{"formula": "aniline adsorbed on fluorinated bixbyite In2O3(111), with 10.1 F per nm²", "case": "coverage 0.56 per nm², intact", "xc": "r2SCAN+rVV10", "remark": "one of several forms of this termination; a bond of the surface opens", "closest bonding distance of adsorbate N to surface In [Å]": 2.26, "N-H(ads)···F hydrogen bond length (shortest, H···F) [Å]": 1.83, "largest adsorption-induced change in C-N bond length [Å]": 0.051, "largest adsorption-induced change in N-H bond length [Å]": 0.023, "largest adsorption-induced change in C-C bond length [Å]": -0.010}
{"formula": "single Ag adatom at a close-packed step of fcc Co(100)", "xc": "transition-state theory on r2SCAN+rVV10 with RPBE's prefactor", "remark": "this method missed its lab check on barriers; the prefactor is assumed, and may be tenfold off", "per-path rate constant for interlayer exchange down the step at 25 °C [s⁻¹]": 0.0014, "per-path rate constant for interlayer exchange down the step at 100 °C [s⁻¹]": 1.5, "per-path rate constant for interlayer exchange down the step at 250 °C [s⁻¹]": 4300, "per-path rate constant for interlayer exchange down the step at 400 °C [s⁻¹]": 350000}
{"formula": "alpha-quartz SiO2", "sg": "P3221", "case": "complex of substitutional F on the O site and an O vacancy, net spin 1 μB at charge +2 and 0 μB at charge +1, in a metastable form at charge +1", "xc": "DD-r2SCAN", "remark": "one charge is never the lowest (negative U); the pair isn't bound at some charges; such values missed their lab check", "relaxation energy in charge state +2, from the equilibrium geometry of charge state +1 [eV]": 1.78, "Huang–Rhys factor on the q = +2 potential energy surface, starting from the q = +1 structure": 39, "effective phonon frequency ħΩ for charge state +2 in the +2/+1 configuration coordinate diagram [meV]": 40, "relaxation energy in charge state +1, from the equilibrium geometry of charge state +2 [eV]": 2.00, "Huang–Rhys factor on the q = +1 potential energy surface, starting from the q = +2 structure": 56, "effective phonon frequency ħΩ for charge state +1 in the +2/+1 configuration coordinate diagram [meV]": 31}
{"formula": "HCOOH* → CHOH* + O* on Ru(0001) precovered with 1.3 dmpd nm⁻²", "case": "1.59 nm² cell, dmpd: 2,4-dimethylpentadienyl", "xc": "r2SCAN+rVV10//rev-vdW-DF2", "remark": "the same calculation in rev-vdW-DF2 missed its lab check on clean surfaces' barriers; the clean surface's cell may differ in width", "change in apparent activation energy relative to the clean surface, both measured from the gas phase [eV]": 0.18}
{"formula": "a-InZnO (In:Zn = 1:5)", "case": "H atom (neighbours Zn at 1.71 Å (which has 3 O), Zn at 1.73 Å (4 O); nearest O at 2.61 and 2.62 Å) at an O vacancy with one H 2.1 Å away (charge 0; as H on metal; the missing O was bonded to 4 Zn; the metals nearest to the vacant site are Zn at 1.9 Å, Zn at 2.0 Å, Zn at 2.1 Å, Zn at 2.4 Å and Zn at 2.7 Å)", "xc": "LAK on r2SCAN geometries", "remark": "not checked against measurements; a learned potential made the glass; it may ionize in a larger cell; this form is never the stable one in HSE06", "isotropic hyperfine constant A_iso of ¹H [MHz]": 45.4, "¹H hyperfine coupling tensor principal component (smallest in magnitude) [MHz]": 43.7, "principal value of A(¹H) with the second-largest magnitude [MHz]": 43.9, "strongest principal hyperfine coupling to the hydrogen-1 nucleus [MHz]": 48.5}
{"formula": "Ge4Se3S", "sg": "P-1", "case": "Rh on Ge's site, an ordered alloy, on the 2i site with 1 S + 2 Se neighbours at a mean 2.53 Å", "xc": "r2SCAN+rVV10 with HSE06 band edges", "remark": "less sure for a partly filled d or f shell; a lower state may be missing", "(+/0) charge transition level above the VBM [eV]": 0.37, "(+/0) charge transition level below the CBM [eV]": 1.09, "(0/-) charge transition level above the VBM [eV]": 0.74, "(0/-) charge transition level below the CBM [eV]": 0.72}
{"formula": "tetragonal HfSiO4", "sg": "I41/amd", "case": "substitutional Mn on the Hf site, charge +2, spin 5/2, about Cs symmetry, nucleus: Mn with 6 O at 1.85 to 2.07 Å, part of the defect and with the most spin", "xc": "HSE06", "remark": "transition-metal guests' couplings missed their lab check; the orbital term is left out, and may be large", "A_iso(⁵⁵Mn) [MHz]": -85.1, "⁵⁵Mn anisotropic hyperfine coupling b (A∥ = a + 2b) [MHz]": 1.75}
{"formula": "near-interface Zn_Hf in an a-HfO2/a-InGaZn4O7 stack", "case": "1.7 Å into the amorphous HfO2 from interface 1, at a site bonded to 7 O", "xc": "TASK", "remark": "one site in one model; shallow levels aren't counted; includes a wider rearrangement of the stack", "stable charge state at the a-InGaZn4O7 VBM [e]": -1, "q at EF = E_CBM of amorphous InGaZn4O7 [e]": -2}